Computed values

| compound | symmetry | method | B0 [GPa] |
|---|---|---|---|
| rutile IrO2 | - | r2SCAN | 299 |
| CuGd3O6 | P-1 | r2SCAN | 138 |